First-principles data

When Fr5H3I2 [C2/m] is calculated with r²SCAN+rVV10, the field gradient Vzz (I) is 1.61 ×10²¹ V/m², the field gradient's asymmetry (I) is 0.31, the quadrupole coupling size (I) is 26.8 MHz and the highest NQR line (I) is 7.91 MHz. We ran DFT (r2SCAN) on TiNi4Ir [F-43m] and found that its states at Fermi level with spin-orbit coupling is 0.60 per eV per atom and its cohesive energy with spin-orbit coupling is 5.20 eV/atom.